Calculated properties

TaNb2CN2 (P3m1, No. 156), neutral C vacancy defect (site 1 of 2), 48-atom cell, from the pure elements | r²SCAN+SOC (remark: doubtful: it includes the strain energy of another functional's geometry) | energy of formation 1.78 eV